Task: estimate the r2SCAN meta-GGA result for a-W₅₀Cu₂₉Ni₂₁ (remark: a learned potential made the glass).
Answer: density 14.81 g/cm³, mean coordination 12.4, mean bond length 2.694 Å and formation energy 0.330 eV/atom